Task: estimate the r2SCAN+rVV10 shifted to the HSE06 gap result for C4H5N3O5 (P-1).
Answer: refractive index n (λ → ∞) 1.79, ion-clamped dielectric constant 3.19, real part of the complex refractive index at 589 nm 1.85, Δn (long-wavelength limit) 0.562, birefringence at 589 nm 0.670 and Abbe's number 15

Q: What does r2SCAN shifted to the HSE06 gap with spin–orbit coupling give for intermetallic NaCaBi (P-62m)?
A: The refractive index n (λ → ∞) is 3.41, the ion-clamped dielectric constant is 11.6, the real part of the complex refractive index at 589 nm is 3.68, the Δn (long-wavelength limit) is 0.049, the birefringence at 589 nm is 0.429 and the direct-transition absorption onset at α = 1 × 10⁴ cm⁻¹ is 0.60 eV.

Task: estimate the r2SCAN+rVV10 shifted to the HSE06 gap result for yttrium indium telluride (YInTe3) (Ama2).
Answer: refractive index n (λ → ∞) 2.79, ion-clamped dielectric constant 7.81, real part of the complex refractive index at 589 nm 3.42, Δn (long-wavelength limit) 0.206, birefringence at 589 nm 0.742 and direct-transition absorption onset at α = 1 × 10⁴ cm⁻¹ 1.89 eV

Q: What does r2SCAN+rVV10 shifted to the HSE06 gap give for CdGa2TeSe3 (P1)?
A: The refractive index n (λ → ∞) is 2.67, the ion-clamped dielectric constant is 7.12, the real part of the complex refractive index at 589 nm is 2.96, the Δn (long-wavelength limit) is 0.035, the birefringence at 589 nm is 0.092 and the direct-transition absorption onset at α = 1 × 10⁴ cm⁻¹ is 2.31 eV.

Task: estimate the r2SCAN+rVV10 shifted to the HSE06 gap result for KNa2PuCl6 (R3).
Answer: refractive index n (λ → ∞) 1.59, ion-clamped dielectric constant 2.53, real part of the complex refractive index at 589 nm 1.61, Δn (long-wavelength limit) 0.008, birefringence at 589 nm 0.008 and Abbe's number 55

Task: estimate the r2SCAN+rVV10 shifted to the HSE06 gap result for C16H10Cl2N2O4 (P21/c).
Answer: refractive index n (λ → ∞) 1.98, ion-clamped dielectric constant 3.92, Δn (long-wavelength limit) 0.458, birefringence at 589 nm 2.054, direct-transition absorption onset at α = 1 × 10⁴ cm⁻¹ 1.85 eV and theoretical E_onset − E_g 0.04 eV

Experimentally, SrSO4 (Pnma) has a refractive index of 1.622 (celestine) and a size of the birefringence of 0.009 (celestite, single crystal, at 589 nm).
Task: estimate the r2SCAN shifted to the HSE06 gap result for celestine (SrSO4).
Answer: refractive index n (λ → ∞) 1.65, ion-clamped dielectric constant 2.73, real part of the complex refractive index at 589 nm 1.66, Δn (long-wavelength limit) 0.020, birefringence at 589 nm 0.020 and Abbe's number 84

Q: What does r2SCAN+rVV10 shifted to the HSE06 gap give for SiP4H8 (P21/c)?
A: The refractive index n (λ → ∞) is 1.98, the ion-clamped dielectric constant is 3.94, the real part of the complex refractive index at 589 nm is 2.05, the Δn (long-wavelength limit) is 0.045, the birefringence at 589 nm is 0.056 and the Abbe's number is 21.

Task: estimate the r2SCAN+U shifted to the HSE06 gap result for Li3FeO4 (P2/c).
Answer: refractive index n (λ → ∞) 2.53, ion-clamped dielectric constant 6.40, real part of the complex refractive index at 589 nm 2.85, Δn (long-wavelength limit) 0.234, birefringence at 589 nm 0.356 and direct-transition absorption onset at α = 1 × 10⁴ cm⁻¹ 2.84 eV

Q: What does r2SCAN shifted to the HSE06 gap give for silver tin fluoride (Ag2SnF8) (C2/m)?
A: The refractive index n (λ → ∞) is 1.71, the ion-clamped dielectric constant is 2.93, the real part of the complex refractive index at 589 nm is 1.82, the Δn (long-wavelength limit) is 0.163, the birefringence at 589 nm is 0.187 and the direct-transition absorption onset at α = 1 × 10⁴ cm⁻¹ is 2.71 eV.

Q: What does r2SCAN+rVV10 shifted to the HSE06 gap give for sodium thallium chloride (NaTlCl4) (I4_1/a)?
A: The refractive index n (λ → ∞) is 1.88, the ion-clamped dielectric constant is 3.55, the real part of the complex refractive index at 589 nm is 1.96, the Δn (long-wavelength limit) is 0.076, the birefringence at 589 nm is 0.087 and the Abbe's number is 15.

Task: estimate the r2SCAN shifted to the HSE06 gap result for yttrium scandium selenide (YSc3Se6) (P2_1/m).
Answer: refractive index n (λ → ∞) 2.89, ion-clamped dielectric constant 8.36, real part of the complex refractive index at 589 nm 3.33, Δn (long-wavelength limit) 0.109, birefringence at 589 nm 0.217 and direct-transition absorption onset at α = 1 × 10⁴ cm⁻¹ 1.71 eV

Q: What does r2SCAN+U+rVV10 shifted to the HSE06 gap give for LiV2F10·2H2O (P1)?
A: The refractive index n (λ → ∞) is 1.64, the ion-clamped dielectric constant is 2.69, the real part of the complex refractive index at 589 nm is 1.69, the Δn (long-wavelength limit) is 0.077, the birefringence at 589 nm is 0.086 and the direct-transition absorption onset at α = 1 × 10⁴ cm⁻¹ is 2.06 eV.

Q: What does r2SCAN shifted to the HSE06 gap give for cerium silver protactinium oxide (CeAgPa2O8) (F222)?
A: The refractive index n (λ → ∞) is 2.45, the ion-clamped dielectric constant is 6.01, the real part of the complex refractive index at 589 nm is 3.24, the Δn (long-wavelength limit) is 0.229, the birefringence at 589 nm is 1.630 and the direct-transition absorption onset at α = 1 × 10⁴ cm⁻¹ is 2.08 eV.

Q: What does r2SCAN+rVV10 shifted to the HSE06 gap give for Sr2Bi2Te5 (P-3m1)?
A: The refractive index n (λ → ∞) is 3.50, the ion-clamped dielectric constant is 12.3, the real part of the complex refractive index at 589 nm is 4.53, the Δn (long-wavelength limit) is 0.241, the birefringence at 589 nm is 0.558 and the direct-transition absorption onset at α = 1 × 10⁴ cm⁻¹ is 1.45 eV.

Task: estimate the r2SCAN+U shifted to the HSE06 gap result for lithium manganese titanium oxide (LiMnTiO4) (C2/c).
Answer: refractive index n (λ → ∞) 2.12, ion-clamped dielectric constant 4.48, real part of the complex refractive index at 589 nm 2.21, Δn (long-wavelength limit) 0.222, birefringence at 589 nm 0.258 and Abbe's number 13

Q: What does r2SCAN shifted to the HSE06 gap give for Sn2Ca3Si4O14 (C2/c)?
A: The refractive index n (λ → ∞) is 1.77, the ion-clamped dielectric constant is 3.14, the real part of the complex refractive index at 589 nm is 1.80, the Δn (long-wavelength limit) is 0.044, the birefringence at 589 nm is 0.046 and the Abbe's number is 35.

Task: estimate the r2SCAN+U+rVV10 shifted to the HSE06 gap result for rubidium thallium vanadium iodide (Rb2TlVI6) (R-3).
Answer: refractive index n (λ → ∞) 2.12, ion-clamped dielectric constant 4.50, real part of the complex refractive index at 589 nm 2.43, Δn (long-wavelength limit) 0.036, birefringence at 589 nm 0.223 and direct-transition absorption onset at α = 1 × 10⁴ cm⁻¹ 1.89 eV

Q: What does r2SCAN+rVV10 shifted to the HSE06 gap give for Hg2As3Cl (C2/c)?
A: The refractive index n (λ → ∞) is 3.26, the ion-clamped dielectric constant is 10.7, the real part of the complex refractive index at 589 nm is 4.31, the Δn (long-wavelength limit) is 0.260, the birefringence at 589 nm is 0.840 and the direct-transition absorption onset at α = 1 × 10⁴ cm⁻¹ is 1.95 eV.

Task: estimate the r2SCAN shifted to the HSE06 gap result for potassium erbium thulium oxide (K3Er2TmO6) (C2/m).
Answer: refractive index n (λ → ∞) 1.80, ion-clamped dielectric constant 3.24, real part of the complex refractive index at 589 nm 1.83, Δn (long-wavelength limit) 0.066, birefringence at 589 nm 0.071 and Abbe's number 44

Q: What does r2SCAN shifted to the HSE06 gap with spin–orbit coupling give for BiLaO2S (P2_1/m)?
A: The refractive index n (λ → ∞) is 2.43, the ion-clamped dielectric constant is 5.92, the real part of the complex refractive index at 589 nm is 2.59, the Δn (long-wavelength limit) is 0.113, the birefringence at 589 nm is 0.149 and the Abbe's number is 11.

Q: What does r2SCAN shifted to the HSE06 gap give for CaCF (C2/m)?
A: The refractive index n (λ → ∞) is 1.72, the ion-clamped dielectric constant is 2.95, the real part of the complex refractive index at 589 nm is 1.75, the Δn (long-wavelength limit) is 0.188, the birefringence at 589 nm is 0.210 and the Abbe's number is 35.

Task: estimate the r2SCAN+U shifted to the HSE06 gap result for Lu2MgWO6 (P1).
Answer: refractive index n (λ → ∞) 2.14, ion-clamped dielectric constant 4.58, real part of the complex refractive index at 589 nm 2.16, Δn (long-wavelength limit) 0.051, birefringence at 589 nm 0.104 and direct-transition absorption onset at α = 1 × 10⁴ cm⁻¹ 1.91 eV

Task: estimate the r2SCAN shifted to the HSE06 gap result for Cs4RbPu3O12 (I4/mmm).
Answer: refractive index n (λ → ∞) 2.18, ion-clamped dielectric constant 4.74, real part of the complex refractive index at 589 nm 2.57, Δn (long-wavelength limit) 0.133, birefringence at 589 nm 0.599 and direct-transition absorption onset at α = 1 × 10⁴ cm⁻¹ 2.21 eV

Task: estimate the r2SCAN shifted to the HSE06 gap with spin–orbit coupling result for Tl2CdBr2Cl2 (Ama2).
Answer: refractive index n (λ → ∞) 2.06, ion-clamped dielectric constant 4.23, real part of the complex refractive index at 589 nm 2.14, Δn (long-wavelength limit) 0.041, birefringence at 589 nm 0.047 and Abbe's number 17

Q: What does r2SCAN shifted to the HSE06 gap give for Cu2CdGeTe2S2 (Fmm2)?
A: The refractive index n (λ → ∞) is 3.15, the ion-clamped dielectric constant is 9.91, the real part of the complex refractive index at 589 nm is 3.59, the Δn (long-wavelength limit) is 0.209, the birefringence at 589 nm is 0.747 and the direct-transition absorption onset at α = 1 × 10⁴ cm⁻¹ is 0.92 eV.

Task: estimate the r2SCAN shifted to the HSE06 gap result for MnCu4Si2S7 (C2).
Answer: refractive index n (λ → ∞) 2.56, ion-clamped dielectric constant 6.54, real part of the complex refractive index at 589 nm 2.73, Δn (long-wavelength limit) 0.027, birefringence at 589 nm 0.052 and direct-transition absorption onset at α = 1 × 10⁴ cm⁻¹ 2.73 eV

Q: What does r2SCAN+rVV10 shifted to the HSE06 gap give for Cd2SbAt (I-42d)?
A: The refractive index n (λ → ∞) is 2.87, the ion-clamped dielectric constant is 8.22, the real part of the complex refractive index at 589 nm is 3.30, the Δn (long-wavelength limit) is 0.072, the birefringence at 589 nm is 0.264 and the direct-transition absorption onset at α = 1 × 10⁴ cm⁻¹ is 1.09 eV.

Q: What does r2SCAN+U+rVV10 shifted to the HSE06 gap give for RbMn2Cl5 (Cmcm)?
A: The refractive index n (λ → ∞) is 1.77, the ion-clamped dielectric constant is 3.13, the real part of the complex refractive index at 589 nm is 1.80, the Δn (long-wavelength limit) is 0.015, the birefringence at 589 nm is 0.018 and the Abbe's number is 40.

Task: estimate the r2SCAN shifted to the HSE06 gap with spin–orbit coupling result for thallium barium iodide (Tl2BaI4) (Cmmm).
Answer: refractive index n (λ → ∞) 2.18, ion-clamped dielectric constant 4.74, real part of the complex refractive index at 589 nm 2.37, Δn (long-wavelength limit) 0.060, birefringence at 589 nm 0.082 and direct-transition absorption onset at α = 1 × 10⁴ cm⁻¹ 2.45 eV

Q: What does r2SCAN shifted to the HSE06 gap give for intermetallic Hf2Ni2AlBi (I-42d)?
A: The refractive index n (λ → ∞) is 4.55, the ion-clamped dielectric constant is 20.7, the real part of the complex refractive index at 589 nm is 4.56, the Δn (long-wavelength limit) is 0.038, the birefringence at 589 nm is 0.218 and the direct-transition absorption onset at α = 1 × 10⁴ cm⁻¹ is 0.88 eV.

Q: What does r2SCAN shifted to the HSE06 gap give for SrCuHgF6 (C2)?
A: The refractive index n (λ → ∞) is 1.54, the ion-clamped dielectric constant is 2.37, the real part of the complex refractive index at 589 nm is 1.55, the Δn (long-wavelength limit) is 0.055, the birefringence at 589 nm is 0.058 and the Abbe's number is 63.